Computed values

When SeSn (No. 42) is calculated with rev-vdW-DF2, the DOS within ~0.2 eV of E_F is 0.081 states/eV per atom.
When Mg6SrY (No. 123) (on the lattice of CaMg6Y) is calculated with HSE06, the DOS within ~0.2 eV of E_F is 0.623 states/eV per atom.
When Al4GaInPd4 (No. 12) (-3% uniaxial strain along [001], other dimensions held) is calculated with PBEsol, the DOS within ~0.2 eV of E_F is 0.249 states/eV per atom, the E(ε) − E(0) is 10.19 meV atom⁻¹ and the stress along the uniaxial loading direction (positive for tension) is -6.863 GPa.
We ran HSE06 on AgLaSn (No. 186) and found that its DOS within ~0.2 eV of E_F is 0.128 states/eV per atom.
We ran HSE06 on As2Bi2HgIn (No. 6) and found that its DOS within ~0.2 eV of E_F is 0.373 states/eV per atom.
We ran HSE06 on MnCuAl2 (P4/mmm) and found that its DOS within ~0.2 eV of E_F is 0.254 states/eV per atom, its spin polarisation near the Fermi level is -28.46 % and its maximum local spin moment is 3.848 μ_B.
We ran r²SCAN on Mn4C5 (I4/m) and found that its DOS within ~0.2 eV of E_F is 0.388 states/eV per atom, its spin polarisation near the Fermi level is 42.13 % and its maximum local spin moment is 2.338 μ_B.
We ran PBEsol on Nb3Rh2Ti (No. 99) and found that its DOS within ~0.2 eV of E_F is 0.960 states/eV per atom, its Hill-averaged shear modulus G_H is 39.15 GPa, its Young's modulus (Voigt–Reuss–Hill average) is 110.5 GPa, its stiffness matrix element C11 is 325.4 GPa, its stiffness matrix element C12 is 113.6 GPa and its stiffness matrix element C13 is 177.8 GPa.
We ran r2SCAN+SOC on BW2 (No. 140) and found that its DOS within ~0.2 eV of E_F is 0.521 states/eV per atom.
We ran PBEsol on Pd5Sn (R32) (on the lattice of Au5Sn) and found that its DOS within ~0.2 eV of E_F is 0.826 states/eV per atom.
We ran PBEsol on Ge5Si2C (P3m1) and found that its DOS within ~0.2 eV of E_F is 0.092 states/eV per atom.
When MoS6TaTi (No. 156) is calculated with LDA+SOC, the DOS within ~0.2 eV of E_F is 0.440 states/eV per atom.
We ran PBEsol on As4B2Ga3N (No. 160) and found that its DOS within ~0.2 eV of E_F is 0.079 states/eV per atom.
When AlMo5RhRu (No. 25) is calculated with r²SCAN (remark: doubtful), the DOS within ~0.2 eV of E_F is 0.405 states/eV per atom.
When AuNb (No. 11) is calculated with BEEF-vdW, the DOS within ~0.2 eV of E_F is 0.867 states/eV per atom and the average v_F is 4.635 10⁵ m/s.
When rock-salt CTi (+1% uniaxial strain along [111]) is calculated with HISS, the DOS within ~0.2 eV of E_F is 0.082 states/eV per atom, the E(ε) − E(0) is 1.594 meV atom⁻¹ and the stress along the uniaxial loading direction (positive for tension) is 5.313 GPa.
When HP-LaPdSn (+4.5% uniaxial strain along [11-20]) is calculated with PBEsol, the DOS within ~0.2 eV of E_F is 0.286 states/eV per atom, the E(ε) − E(0) is 13.21 meV atom⁻¹ and the stress along the uniaxial loading direction (positive for tension) is 4.006 GPa.
We ran LDA on Fe2MnSi (No. 225) (+1.6% biaxial strain in the (110) plane) and found that its DOS within ~0.2 eV of E_F is 1.006 states/eV per atom, its average v_F is 1.326 10⁵ m/s, its spin polarisation near the Fermi level is 96.30 % and its maximum local spin moment is 2.319 μ_B.
We ran HSE06 on CdPt2Si2 (No. 12) (on the lattice of MgPt2Si2) and found that its DOS within ~0.2 eV of E_F is 0.268 states/eV per atom.
We ran LDA on Al2PtRhTi2 (No. 187) and found that its DOS within ~0.2 eV of E_F is 0.520 states/eV per atom.
When AgCu5 (No. 187) is calculated with HSE06 (remark: doubtful), the DOS within ~0.2 eV of E_F is 0.246 states/eV per atom.
We ran mBEEF on PdIn (Pm-3m) (-1.6% uniaxial strain along [110]) and found that its DOS within ~0.2 eV of E_F is 0.305 states/eV per atom, its average v_F is 11.27 10⁵ m/s, its E(ε) − E(0) is 1.220 meV atom⁻¹ and its stress along the uniaxial loading direction (positive for tension) is -1.665 GPa.
We ran PBEsol on Pb3Si2Sn3 (No. 156) (+1% biaxial strain in the (0001) plane, other dimensions held) and found that its DOS within ~0.2 eV of E_F is 0.226 states/eV per atom, its E(ε) − E(0) is 1.807 meV atom⁻¹ and its mean in-plane stress σ_∥ (positive = tensile) is 0.891 GPa.
We ran TM on Hf4Al3 (P6/mmm) and found that its DOS within ~0.2 eV of E_F is 0.399 states/eV per atom.
We ran r²SCAN on Au3Hf2Rh (No. 99) (+0.5% uniaxial strain along [110]) and found that its DOS within ~0.2 eV of E_F is 0.410 states/eV per atom, its E(ε) − E(0) is 0.327 meV atom⁻¹ and its stress along the uniaxial loading direction (positive for tension) is 1.256 GPa.
When B2Nb4SnTe (No. 187) is calculated with SOGGA, the DOS within ~0.2 eV of E_F is 0.418 states/eV per atom.
We ran r²SCAN on MgY2In (Fm-3m) (on the lattice of MgSc2In) and found that its DOS within ~0.2 eV of E_F is 0.576 states/eV per atom and its average v_F is 3.071 10⁵ m/s.
We ran WC on WMn2Pt (P4/mmm) (-0.8% uniaxial strain along [110]) and found that its DOS within ~0.2 eV of E_F is 0.766 states/eV per atom, its average v_F is 3.892 10⁵ m/s, its spin polarisation near the Fermi level is -34.21 % and its maximum local spin moment is 1.226 μ_B.
We ran MS-B86bl on TiTaNb2Ge2 (P4mm) and found that its DOS within ~0.2 eV of E_F is 0.489 states/eV per atom.
We ran r²SCAN on BaLaTe2 (No. 166) (+1% biaxial strain in the (0001) plane) and found that its DOS within ~0.2 eV of E_F is 0.527 states/eV per atom, its average v_F is 5.088 10⁵ m/s, its E(ε) − E(0) is 1.362 meV atom⁻¹ and its mean in-plane stress σ_∥ (positive = tensile) is 0.554 GPa.
We ran HSE12s on Hf3MoN4 (No. 139) and found that its DOS within ~0.2 eV of E_F is 0.395 states/eV per atom.
When Ga2Al2BSb5 (R3m) is calculated with LDA, the DOS within ~0.2 eV of E_F is 0.035 states/eV per atom.